Relaxed structures from a DFT study of Si on C's site near the interface of nitrided SiO2 on the polar faces of 4H-SiC

They can include metastable forms and reference structures, such as a clean host or a free molecule. Learned potentials proposed many of the starting structures, and made any amorphous part.

A periodic cell (C82H3N13O62Si123, charge +3, net moment 1 μB), relaxed in r2SCAN:
283
Lattice="11.0972 0 0 -0.4268 11.089 0 -0.4669 -0.38 26.8402" pbc="T T T"
C 7.998 0.711 0.539
C 2.034 2.066 0.716
C 6.338 6.516 0.747
C 3.285 7.269 0.661
C 0.241 7.933 0.67
C 10.137 2.948 0.793
N 5.02 1.385 0.923
C 1.223 5.054 0.86
N 8.401 8.793 0.892
N 5.422 9.579 0.866
N 2.469 10.265 0.944
N 10.559 10.978 0.902
N 7.106 3.616 0.972
N 4.203 4.284 0.972
N 9.259 5.833 1.009
Si 7.125 10.026 1.241
Si 9.736 1.148 1.297
Si 6.696 1.909 1.344
Si 5.049 7.886 1.287
Si 2.014 8.594 1.343
Si 10.064 9.311 1.297
Si 1.59 0.342 1.356
Si 3.767 2.588 1.355
Si 0.771 3.33 1.422
Si 8.787 4.137 1.428
Si 5.849 4.772 1.436
Si 2.951 5.495 1.425
Si 8.069 7.089 1.405
Si 4.16 10.778 1.358
Si -0.146 6.238 1.468
C 9.703 1.135 3.209
C 6.729 1.861 3.239
C 5.006 7.776 3.19
C 2.018 8.497 3.222
C 10.151 9.237 3.21
C 7.15 10.031 3.179
C 4.163 10.739 3.248
C 1.597 0.381 3.25
C 3.73 2.594 3.256
C 0.76 3.337 3.292
C 8.848 4.092 3.298
C 5.871 4.829 3.301
C 2.897 5.564 3.291
C -0.102 6.289 3.317
C 7.994 7.059 3.279
Si 8.856 10.495 3.839
Si 6.299 0.148 3.87
Si 3.306 0.876 3.887
Si 0.316 1.61 3.88
Si 8.425 2.357 3.884
Si 5.442 3.09 3.894
Si 2.469 3.826 3.907
Si 10.563 4.561 3.921
Si 7.572 5.327 3.918
Si 4.599 6.061 3.897
Si 1.609 6.784 3.902
Si 9.709 7.538 3.903
Si 6.723 8.306 3.854
Si 3.734 9.019 3.864
Si 0.741 9.75 3.872
C 6.304 0.138 5.774
C 3.312 0.874 5.784
C 0.32 1.609 5.775
C 8.436 2.351 5.781
C 5.453 3.092 5.786
C 2.467 3.831 5.793
C 10.571 4.572 5.806
C 7.578 5.324 5.801
C 4.601 6.062 5.786
C 1.61 6.792 5.797
C 9.711 7.537 5.793
C 6.72 8.283 5.763
C 3.735 9.005 5.77
C 0.751 9.735 5.774
C 8.863 10.478 5.753
Si 1.602 0.377 6.385
Si 9.713 1.111 6.388
Si 6.732 1.861 6.405
Si 3.749 2.6 6.402
Si 0.758 3.336 6.404
Si 8.855 4.084 6.401
Si 5.873 4.821 6.41
Si 2.898 5.556 6.399
Si -0.104 6.304 6.406
Si 8.002 7.046 6.41
Si 5.023 7.781 6.397
Si 2.034 8.512 6.41
Si 10.142 9.255 6.406
Si 7.154 9.998 6.395
Si 4.171 10.733 6.393
C 1.601 0.371 8.271
C 9.714 1.101 8.275
C 6.734 1.863 8.3
C 3.753 2.601 8.288
C 0.757 3.338 8.293
C 8.852 4.09 8.279
C 5.87 4.818 8.305
C 2.9 5.551 8.283
C -0.104 6.312 8.3
C 8.011 7.043 8.31
C 5.031 7.774 8.293
C 2.042 8.513 8.332
C 10.149 9.258 8.319
C 7.157 9.992 8.298
C 4.176 10.732 8.294
Si -0.094 -0.104 8.936
Si 8.01 0.629 8.926
Si 5.027 1.374 8.921
Si 2.054 2.082 8.885
Si 10.113 2.837 8.864
Si 7.155 3.593 8.926
Si 4.168 4.32 8.94
Si 1.19 5.091 8.89
Si 9.294 5.802 8.931
Si 6.307 6.537 8.928
Si 3.34 7.254 8.906
Si 0.322 8.022 8.939
Si 8.437 8.767 8.94
Si 5.451 9.493 8.921
Si 2.465 10.267 8.904
C 10.099 2.831 10.717
C 8.005 0.63 10.832
C 5.022 1.376 10.823
C 2.057 2.065 10.758
C 7.157 3.598 10.825
C 1.188 5.102 10.761
C 9.305 5.799 10.84
C 6.316 6.53 10.832
C 3.353 7.232 10.823
C 8.444 8.772 10.844
C 5.44 9.48 10.837
C 2.468 10.281 10.826
C -0.093 -0.1 10.857
C 4.163 4.317 10.859
C 0.332 8.023 10.937
Si 0.741 3.328 11.155
Si 2.122 8.526 11.225
Si 9.718 1.146 11.444
Si 6.724 1.879 11.436
Si 8.878 4.058 11.437
Si 8.024 7.036 11.438
Si 5.047 7.736 11.449
Si 7.144 10 11.449
Si 4.187 10.749 11.42
Si 1.59 0.404 11.513
Si 3.72 2.588 11.462
Si 5.879 4.809 11.474
Si 2.861 5.513 11.499
Si -0.096 6.248 11.52
Si 10.128 9.295 11.515
C 0.72 3.333 12.881
C 9.71 1.167 13.349
C 6.69 1.895 13.309
C 8.021 7.028 13.308
C 7.082 10.009 13.345
C 4.167 10.768 13.337
C 3.695 2.571 13.375
C 8.88 4.027 13.359
C 5.899 4.813 13.389
C 5.049 7.667 13.405
C 10.021 9.32 13.431
C 1.553 0.482 13.548
C 2.848 5.41 13.458
C -0.178 6.182 13.477
Si 1.852 8.438 13.518
Si 0.321 1.872 13.916
Si 8.396 2.353 13.944
Si 2.214 3.667 13.895
Si 10.676 4.344 13.906
Si 7.646 5.302 13.931
Si 4.059 9.072 13.89
Si 6.29 0.207 13.96
Si 3.313 0.89 14.045
Si 5.419 3.115 14.007
Si 9.668 7.555 14.011
Si 6.778 8.246 13.982
Si 8.747 10.565 13.966
Si 4.559 5.909 14.088
Si 1.494 6.401 14.26
Si 0.474 9.958 14.255
O 3.017 8.792 15.134
C 0.714 3.304 15.211
H 6.716 8.252 15.462
O 8.38 2.181 15.581
O 7.877 5.403 15.551
O 8.538 10.726 15.607
N 6.295 0.405 15.701
O 3.643 0.921 15.655
O 4.564 5.686 15.724
N 9.444 7.706 15.718
N 5.359 3.099 15.764
N 1.544 6.64 15.986
N 0.552 9.447 15.953
Si 7.919 0.753 16.237
Si 5.051 1.465 16.326
H 0.698 3.265 16.3
Si 1.871 8.336 16.344
Si 8.902 6.248 16.47
Si 4.999 4.487 16.775
O 10.256 5.367 16.78
Si 10.314 8.724 16.81
Si 0.505 6.139 17.29
O 0.052 7.658 17.74
O 2.681 8.492 17.701
O 7.908 0.864 17.805
O 3.875 3.914 17.827
O 6.093 5.157 17.771
O 8.182 6.739 17.788
O 4.896 1.517 17.932
O 9.57 9.558 17.962
Si 6.839 6.34 18.588
O 1.084 5.562 18.685
O 5.95 7.686 18.701
O 0.261 0.537 18.759
Si 3.95 2.577 18.768
O 2.469 1.955 18.913
Si 7.607 0.419 19.329
Si 2.493 8.844 19.292
O 2.067 10.394 19.315
Si 9.955 10.431 19.279
O 6.041 10.347 19.352
Si 1.69 0.694 19.519
Si 5.543 8.845 19.763
O 9.005 -0.143 19.874
O 7.41 5.839 20
O 1.462 7.805 19.997
O 3.947 8.771 19.956
O 7.359 1.784 20.142
Si 0.664 6.37 20.075
O 4.558 2.804 20.232
O 10.123 6.254 20.159
O -0.404 9.761 20.589
Si 8.79 5.545 20.802
O 8.905 3.919 20.899
O 1.388 0.832 21.116
O 6.204 8.445 21.172
Si 7.882 2.74 21.36
O 1.195 5.675 21.43
Si 5.093 2.631 21.748
Si 0.191 10.665 21.83
O 6.504 3.416 21.907
O 5.414 1.091 22.163
O 7.566 10.433 22.174
O 8.588 6.169 22.269
O 8.608 1.85 22.506
Si 6.578 9.216 22.529
O 10.51 0.071 22.759
O 3.955 3.142 22.761
O 1.249 9.916 22.806
Si 8.953 0.343 22.994
Si 1.302 5.798 23.028
O 5.275 9.819 23.264
O 2.371 6.935 23.45
Si 5.261 0.255 23.54
Si 7.732 6.644 23.529
O 7.309 8.186 23.494
O 1.818 4.396 23.607
O 6.413 5.714 23.692
O -0.087 6.174 23.753
O 3.701 0.245 23.887
Si 3.18 3.673 24.059
Si 2.021 10.374 24.162
O 8.626 0.029 24.57
O 4.599 7.327 24.747
O 6.131 0.881 24.782
O 4.199 4.692 24.805
Si 5.302 5.862 24.836
Si 3.008 7.558 24.778
O 8.644 6.584 24.853
O 2.56 9.074 24.95
O 1.488 0.134 25.14
O 2.657 2.54 25.09
Si 10.126 6.064 25.093
O -0.049 2.181 25.206
O 8.265 2.389 25.352
Si 7.599 0.883 25.495
O 9.984 4.49 25.467
Si 1.422 1.661 25.675
Si 9.734 2.924 25.809
O 2.533 6.713 26.13
O -0.253 7.176 26.127
O 6.141 5.871 26.222
H 0.799 4.673 26.609

A periodic cell (C82H3N13O62Si123, charge +3, net moment 1 μB), relaxed in r2SCAN:
283
Lattice="11.0972 0 0 -0.4268 11.089 0 -0.4669 -0.38 26.8402" pbc="T T T"
C 7.987 0.712 0.535
C 2.024 2.064 0.711
C 6.326 6.516 0.741
C 3.273 7.265 0.653
C 0.23 7.933 0.661
C 10.128 2.947 0.786
N 5.009 1.385 0.916
C 1.213 5.053 0.852
N 8.39 8.793 0.884
N 5.41 9.579 0.858
N 2.459 10.266 0.937
N 10.548 10.978 0.895
N 7.095 3.616 0.964
N 4.192 4.283 0.966
N 9.248 5.833 1.001
Si 7.114 10.027 1.233
Si 1.579 0.342 1.35
Si 9.725 1.148 1.291
Si 6.685 1.91 1.338
Si 3.756 2.588 1.348
Si 5.038 7.887 1.279
Si 2.004 8.595 1.334
Si 10.052 9.312 1.289
Si 0.761 3.329 1.414
Si 8.776 4.137 1.418
Si 5.838 4.772 1.429
Si 2.94 5.493 1.42
Si 8.058 7.09 1.398
Si 4.149 10.778 1.351
Si -0.156 6.237 1.459
C 1.586 0.382 3.243
C 9.691 1.137 3.201
C 6.717 1.863 3.233
C 3.719 2.594 3.249
C 4.995 7.776 3.182
C 2.007 8.497 3.212
C 10.138 9.238 3.2
C 7.137 10.033 3.169
C 4.152 10.74 3.24
C 0.749 3.336 3.283
C 8.836 4.092 3.289
C 5.86 4.83 3.294
C 2.886 5.563 3.284
C -0.114 6.288 3.308
C 7.981 7.06 3.27
Si 6.711 8.307 3.846
Si 8.842 10.497 3.828
Si 6.288 0.149 3.863
Si 3.296 0.877 3.879
Si 0.304 1.611 3.871
Si 8.412 2.358 3.877
Si 5.431 3.091 3.888
Si 2.457 3.825 3.899
Si 10.551 4.559 3.91
Si 7.561 5.329 3.911
Si 4.588 6.062 3.889
Si 1.598 6.784 3.891
Si 9.697 7.538 3.892
Si 3.723 9.021 3.855
Si 0.73 9.751 3.861
C 8.847 10.483 5.739
C 6.292 0.142 5.767
C 3.301 0.876 5.776
C 0.307 1.61 5.765
C 8.422 2.353 5.775
C 5.441 3.095 5.782
C 2.455 3.831 5.785
C 10.557 4.568 5.792
C 7.566 5.327 5.795
C 4.59 6.065 5.779
C 1.598 6.792 5.784
C 9.697 7.538 5.781
C 6.708 8.286 5.755
C 3.724 9.008 5.76
C 0.738 9.737 5.761
Si 1.59 0.379 6.373
Si 9.7 1.114 6.378
Si 6.718 1.863 6.401
Si 3.738 2.602 6.397
Si 0.745 3.336 6.394
Si 8.842 4.086 6.394
Si 5.861 4.825 6.406
Si 2.886 5.557 6.387
Si -0.118 6.3 6.386
Si 7.989 7.05 6.402
Si 5.012 7.785 6.389
Si 2.021 8.513 6.396
Si 10.125 9.261 6.385
Si 7.141 10.001 6.388
Si 4.159 10.736 6.385
C 1.59 0.375 8.258
C 9.702 1.106 8.267
C 6.721 1.866 8.299
C 3.744 2.603 8.286
C 0.746 3.339 8.285
C 8.839 4.091 8.273
C 5.859 4.824 8.304
C 2.889 5.551 8.269
C -0.122 6.303 8.27
C 7.998 7.048 8.305
C 5.02 7.781 8.283
C 2.024 8.514 8.313
C 10.127 9.268 8.288
C 7.143 9.997 8.293
C 4.165 10.735 8.285
Si -0.105 -0.102 8.918
Si 7.999 0.633 8.921
Si 5.015 1.372 8.923
Si 2.045 2.084 8.877
Si 10.103 2.84 8.856
Si 7.143 3.596 8.923
Si 4.158 4.325 8.934
Si 1.177 5.094 8.874
Si 9.28 5.804 8.921
Si 6.292 6.546 8.929
Si 3.329 7.256 8.887
Si 0.286 8.017 8.893
Si 8.425 8.774 8.929
Si 5.437 9.498 8.921
Si 2.455 10.27 8.889
C 10.094 2.837 10.713
C 1.178 5.107 10.749
C -0.097 -0.096 10.843
C 7.999 0.638 10.829
C 5.01 1.371 10.831
C 2.053 2.069 10.753
C 7.146 3.604 10.825
C 9.288 5.801 10.835
C 6.297 6.548 10.839
C 3.337 7.236 10.792
C 0.267 8.011 10.824
C 8.434 8.783 10.839
C 5.43 9.488 10.839
C 2.455 10.279 10.803
C 4.155 4.328 10.857
Si 0.736 3.333 11.145
Si 2.045 8.508 11.154
Si 9.716 1.149 11.432
Si 6.715 1.883 11.436
Si 8.87 4.063 11.432
Si 8.011 7.048 11.437
Si 7.137 10.007 11.446
Si 4.169 10.736 11.444
Si 1.593 0.398 11.493
Si 3.717 2.598 11.458
Si 5.874 4.825 11.476
Si 2.851 5.533 11.482
Si -0.108 6.262 11.488
Si 5.015 7.757 11.469
Si 10.131 9.292 11.481
C 0.735 3.333 12.875
C 9.728 1.173 13.341
C 6.698 1.904 13.31
C 8.019 7.05 13.311
Si 1.876 8.419 13.34
C 7.111 10.015 13.342
C 3.704 2.604 13.374
C 8.891 4.039 13.357
C 5.909 4.835 13.395
C 5.005 7.707 13.422
C 10.103 9.311 13.426
C 4.177 10.758 13.364
C 1.588 0.463 13.545
C 2.848 5.456 13.454
C -0.157 6.204 13.471
Si 0.332 1.872 13.916
Si 8.404 2.363 13.946
Si 2.214 3.691 13.899
Si -0.41 4.35 13.907
Si 7.66 5.322 13.938
Si 6.297 0.211 13.966
Si 5.433 3.136 14.012
Si 9.677 7.567 14.017
Si 6.755 8.267 13.986
Si 3.949 9.081 14.047
Si 8.781 10.576 13.968
Si 3.345 0.912 14.05
Si 4.568 5.945 14.092
Si 1.501 6.453 14.305
Si 0.55 9.95 14.312
C 0.721 3.31 15.21
H 6.719 8.273 15.467
O 8.401 2.189 15.582
O 7.929 5.429 15.552
O 3.411 8.89 15.57
O 8.559 10.741 15.601
N 6.313 0.42 15.704
O 3.655 0.964 15.662
O 4.557 5.689 15.723
N 9.496 7.735 15.722
N 5.381 3.114 15.765
N 1.588 6.694 16.018
N 0.674 9.431 15.979
Si 7.934 0.762 16.239
Si 5.073 1.48 16.332
H 0.703 3.277 16.298
Si 2.071 8.374 16.384
Si 8.947 6.277 16.483
Si 5.006 4.497 16.775
O 10.304 5.393 16.781
Si 10.395 8.728 16.826
Si 0.539 6.184 17.326
O 7.91 0.867 17.808
O 3.886 3.918 17.828
O 6.107 5.169 17.758
O 8.183 6.769 17.78
O -0.01 7.642 17.818
O 4.923 1.531 17.938
O 2.599 8.374 17.876
O 9.641 9.635 17.914
Si 6.844 6.354 18.582
O 1.121 5.591 18.715
O 5.929 7.683 18.714
O 0.279 0.587 18.797
Si 3.973 2.586 18.776
O 2.502 1.95 18.939
Si 7.6 0.408 19.329
Si 9.973 10.463 19.272
Si 2.468 8.827 19.423
O 6.027 10.343 19.357
O 2.065 10.388 19.385
Si 1.709 0.707 19.562
Si 5.533 8.84 19.785
O 8.998 -0.168 19.856
O 7.417 5.834 19.986
O 3.945 8.771 20.05
Si 0.664 6.355 20.118
O 1.432 7.805 20.148
O 7.361 1.769 20.155
O 4.582 2.828 20.236
O 10.124 6.232 20.178
O -0.402 9.788 20.589
Si 8.784 5.534 20.806
O 8.899 3.909 20.904
O 1.395 0.853 21.157
O 6.239 8.437 21.172
Si 7.883 2.728 21.37
O 1.186 5.603 21.448
Si 5.093 2.634 21.758
Si 0.192 10.673 21.842
O 6.51 3.403 21.93
O 5.395 1.088 22.16
O 7.575 10.433 22.179
O 8.573 6.163 22.269
O 8.618 1.844 22.515
Si 6.589 9.213 22.53
O 10.514 0.063 22.782
O 3.947 3.148 22.762
O 1.25 9.906 22.806
Si 8.958 0.338 23.006
Si 1.293 5.772 23.04
O 5.277 9.814 23.252
O 2.361 6.917 23.444
Si 5.256 0.246 23.535
Si 7.722 6.641 23.53
O 7.31 8.187 23.507
O 1.807 4.383 23.652
O 6.4 5.715 23.686
O -0.098 6.167 23.751
O 3.7 0.228 23.896
Si 3.179 3.662 24.071
Si 2.015 10.363 24.164
O 8.623 0.022 24.579
O 4.585 7.32 24.746
O 6.127 0.876 24.774
O 4.2 4.68 24.815
Si 5.294 5.858 24.834
Si 2.994 7.545 24.771
O 8.632 6.572 24.855
O 2.542 9.059 24.952
O 1.48 0.125 25.139
O 2.665 2.518 25.095
Si 10.116 6.057 25.09
O -0.052 2.177 25.201
O 8.258 2.386 25.346
Si 7.59 0.881 25.494
O 9.978 4.484 25.465
Si 1.417 1.653 25.672
Si 9.729 2.918 25.802
O 2.522 6.699 26.125
O -0.263 7.175 26.119
O 6.138 5.875 26.217
H 0.792 4.671 26.602

A periodic cell (C82H3N13O62Si123, charge +4), relaxed in r2SCAN:
283
Lattice="11.0972 0 0 -0.4268 11.089 0 -0.4669 -0.38 26.8402" pbc="T T T"
C 7.993 0.718 0.536
C 2.029 2.072 0.714
C 6.332 6.519 0.741
C 3.279 7.272 0.651
C 0.241 7.935 0.66
C 10.133 2.955 0.789
N 5.015 1.391 0.922
C 1.219 5.058 0.857
N 8.399 8.8 0.894
N 5.418 9.587 0.864
N 2.466 10.274 0.944
N 10.554 10.984 0.903
N 7.101 3.622 0.97
N 4.197 4.289 0.972
N 9.253 5.839 1.009
Si 7.121 10.036 1.232
Si 1.586 0.351 1.349
Si 9.729 1.157 1.289
Si 6.692 1.914 1.337
Si 3.761 2.593 1.348
Si 5.045 7.896 1.28
Si 2.012 8.606 1.337
Si 10.059 9.321 1.292
Si 0.766 3.334 1.416
Si 8.782 4.142 1.421
Si 5.842 4.776 1.431
Si 2.946 5.498 1.42
Si 8.067 7.096 1.402
Si 4.157 10.786 1.352
Si -0.15 6.24 1.462
C 1.595 0.386 3.249
C 9.701 1.139 3.205
C 6.726 1.865 3.237
C 5.002 7.778 3.184
C 2.016 8.499 3.216
C 10.149 9.239 3.208
C 7.147 10.036 3.175
C 4.161 10.744 3.246
C 3.727 2.598 3.253
C 0.757 3.341 3.289
C 8.845 4.096 3.295
C 5.867 4.833 3.298
C 2.893 5.567 3.289
C -0.107 6.293 3.314
C 7.988 7.063 3.277
Si 8.849 10.504 3.837
Si 6.294 0.155 3.87
Si 3.302 0.883 3.887
Si 0.311 1.618 3.878
Si 8.419 2.364 3.882
Si 5.437 3.095 3.892
Si 2.464 3.83 3.906
Si 10.558 4.565 3.919
Si 7.567 5.332 3.916
Si 4.593 6.065 3.895
Si 1.604 6.788 3.901
Si 9.705 7.542 3.903
Si 6.718 8.313 3.854
Si 3.73 9.028 3.865
Si 0.736 9.759 3.873
C 8.86 10.479 5.75
C 6.302 0.141 5.773
C 3.31 0.876 5.784
C 0.318 1.611 5.773
C 8.434 2.353 5.779
C 5.451 3.094 5.784
C 2.465 3.834 5.791
C 10.568 4.574 5.803
C 7.575 5.326 5.799
C 4.598 6.065 5.784
C 1.607 6.794 5.795
C 9.707 7.539 5.792
C 6.716 8.286 5.762
C 3.732 9.008 5.769
C 0.749 9.736 5.773
Si 1.602 0.379 6.388
Si 9.712 1.112 6.389
Si 6.73 1.862 6.407
Si 3.748 2.602 6.405
Si 0.757 3.337 6.404
Si 8.854 4.086 6.402
Si 5.872 4.822 6.412
Si 2.897 5.557 6.401
Si -0.105 6.304 6.409
Si 7.999 7.046 6.412
Si 5.021 7.781 6.401
Si 2.032 8.512 6.414
Si 10.14 9.255 6.409
Si 7.151 9.998 6.398
Si 4.17 10.734 6.397
C 1.599 0.372 8.272
C 9.712 1.102 8.274
C 6.731 1.865 8.3
C 3.751 2.603 8.289
C 0.755 3.339 8.292
C 8.849 4.091 8.278
C 5.867 4.82 8.305
C 2.898 5.553 8.284
C -0.107 6.314 8.299
C 8.008 7.045 8.309
C 5.028 7.776 8.294
C 2.039 8.515 8.332
C 10.146 9.259 8.319
C 7.155 9.994 8.298
C 4.173 10.734 8.295
Si -0.096 -0.103 8.939
Si 8.008 0.629 8.929
Si 5.025 1.374 8.925
Si 2.054 2.083 8.888
Si 10.112 2.838 8.865
Si 7.154 3.594 8.929
Si 4.168 4.322 8.943
Si 1.189 5.093 8.893
Si 9.292 5.803 8.934
Si 6.305 6.538 8.932
Si 3.337 7.257 8.913
Si 0.32 8.023 8.945
Si 8.436 8.768 8.943
Si 5.449 9.494 8.926
Si 2.464 10.266 8.911
C 10.098 2.833 10.717
C 8.004 0.632 10.833
C 5.02 1.377 10.826
C 2.057 2.066 10.759
C 7.155 3.599 10.826
C 1.187 5.104 10.761
C 9.303 5.8 10.841
C 6.313 6.532 10.834
C 3.35 7.235 10.828
C 8.442 8.773 10.844
C 5.438 9.482 10.839
C 2.467 10.282 10.83
C -0.094 -0.099 10.857
C 4.161 4.32 10.86
C 0.329 8.024 10.933
Si 0.738 3.331 11.156
Si 2.117 8.528 11.245
Si 9.716 1.147 11.446
Si 6.722 1.882 11.44
Si 8.875 4.059 11.44
Si 8.021 7.037 11.442
Si 4.185 10.75 11.426
Si 1.588 0.404 11.517
Si 3.718 2.592 11.466
Si 5.877 4.812 11.479
Si 2.859 5.516 11.502
Si -0.098 6.25 11.521
Si 5.044 7.739 11.456
Si 10.126 9.295 11.516
Si 7.142 10.002 11.453
C 0.722 3.331 12.882
C 9.711 1.167 13.35
C 6.69 1.897 13.311
C 8.021 7.028 13.309
C 7.084 10.009 13.347
C 4.169 10.771 13.342
C 3.696 2.576 13.378
C 8.88 4.026 13.36
C 5.899 4.815 13.391
C 5.049 7.669 13.411
C 10.023 9.318 13.43
C 1.556 0.478 13.547
C 2.849 5.417 13.457
C -0.178 6.18 13.475
Si 1.86 8.439 13.538
Si 0.319 1.871 13.921
Si 2.212 3.668 13.902
Si 10.672 4.341 13.912
Si 7.645 5.302 13.935
Si 4.074 9.079 13.91
Si 6.293 0.212 13.967
Si 8.395 2.353 13.95
Si 5.42 3.118 14.016
Si 9.666 7.554 14.016
Si 6.781 8.247 13.989
Si 8.747 10.567 13.971
Si 3.314 0.893 14.053
Si 4.56 5.911 14.095
Si 1.488 6.396 14.267
Si 0.465 9.96 14.263
O 2.996 8.785 15.12
C 0.712 3.303 15.215
H 6.718 8.254 15.467
O 8.383 2.18 15.584
O 7.876 5.403 15.553
O 8.54 10.726 15.609
N 6.297 0.407 15.706
O 3.645 0.924 15.659
O 4.561 5.686 15.727
N 9.442 7.707 15.72
N 5.361 3.102 15.768
N 1.543 6.633 15.986
N 0.547 9.45 15.953
Si 7.922 0.753 16.247
Si 5.053 1.468 16.335
H 0.695 3.264 16.303
Si 1.853 8.329 16.366
Si 8.897 6.249 16.476
Si 4.999 4.489 16.784
O 10.252 5.37 16.784
Si 10.307 8.728 16.813
Si 0.505 6.133 17.294
O 0.077 7.669 17.726
O 2.694 8.494 17.699
O 7.912 0.864 17.812
O 3.872 3.915 17.829
O 6.094 5.163 17.774
O 8.178 6.748 17.79
O 4.896 1.52 17.938
O 9.567 9.553 17.969
Si 6.837 6.347 18.596
O 1.083 5.56 18.687
O 5.948 7.692 18.706
O 0.255 0.537 18.763
Si 3.946 2.579 18.774
O 2.466 1.956 18.913
Si 7.607 0.421 19.338
Si 2.497 8.847 19.294
O 2.062 10.393 19.303
Si 9.953 10.43 19.287
O 6.038 10.354 19.356
Si 1.688 0.694 19.519
Si 5.542 8.851 19.769
O 9.002 -0.148 19.881
O 7.413 5.845 20.004
O 1.465 7.804 19.993
O 3.947 8.778 19.964
O 7.365 1.79 20.147
Si 0.668 6.37 20.078
O 4.556 2.811 20.235
O 10.127 6.26 20.158
O -0.403 9.757 20.592
Si 8.793 5.553 20.805
O 8.908 3.928 20.907
O 1.393 0.826 21.118
O 6.206 8.45 21.177
Si 7.885 2.748 21.365
O 1.201 5.674 21.431
Si 5.093 2.636 21.75
Si 0.192 10.663 21.832
O 6.505 3.419 21.913
O 5.407 1.094 22.162
O 7.558 10.445 22.181
O 8.593 6.184 22.27
O 8.613 1.859 22.512
Si 6.575 9.225 22.532
O 10.511 0.07 22.761
O 3.956 3.15 22.765
O 1.247 9.913 22.812
Si 8.955 0.35 22.993
Si 1.309 5.802 23.027
O 5.269 9.822 23.268
O 2.38 6.939 23.446
Si 5.255 0.259 23.538
Si 7.733 6.658 23.527
O 7.306 8.198 23.502
O 1.819 4.404 23.618
O 6.416 5.724 23.692
O -0.079 6.186 23.752
O 3.697 0.249 23.895
Si 3.182 3.678 24.061
Si 2.018 10.376 24.164
O 8.63 0.04 24.573
O 6.126 0.887 24.781
O 4.201 4.696 24.813
Si 5.303 5.866 24.832
O 4.599 7.332 24.766
Si 3.009 7.566 24.774
O 8.645 6.595 24.855
O 2.554 9.077 24.959
O 1.484 0.136 25.145
O 2.658 2.546 25.096
Si 10.127 6.07 25.082
O -0.052 2.187 25.204
O 8.257 2.402 25.353
Si 7.595 0.893 25.485
O 9.985 4.5 25.47
Si 1.42 1.666 25.668
Si 9.731 2.931 25.8
O 2.525 6.715 26.128
O -0.253 7.188 26.125
O 6.144 5.877 26.224
H 0.795 4.676 26.606
